First-principles data

Crystal  Symmetry  Theory  N(E) within ~0.4 eV of EF [states/eV per atom]
Sr2Rh4ZnSn3  P-4m2  HSE  0.357